DFT results

[ωB97M-V//ωB97X-D3(BJ)] gas-phase dissociative ionization e⁻ + HfCl3(OMe) → HfCl2(OMe)⁺ + Cl + 2 e⁻ (remark: not checked against measurements): 0 K thermochemical threshold energy = 12.42 eV
[B2GP-PLYP-D3(BJ)//ωB97X-D3(BJ)] electron-impact fragmentation of MoCl3(NH2) gas into the positive ion MoCl3⁺ and the negative ion NH2⁻ (remark: not checked against measurements): 0 K thermochemical threshold energy = 11.36 eV
[B2GP-PLYP-D3(BJ)//ωB97X-D3(BJ)] gas-phase DEA reaction IrF3Cl + e⁻ → IrF2Cl⁻ + F (remark: not checked against measurements; a ground state's spin is unsure): 0 K thermochemical threshold energy = 0.32 eV
[B2GP-PLYP-D3(BJ)//ωB97X-D3(BJ)] the gas-phase ion-pair formation e⁻ + Si(OMe)3(StBu) → Si(OMe)3⁺ + StBu⁻ + e⁻ (remark: not checked against measurements): 0 K thermochemical threshold energy = 8.04 eV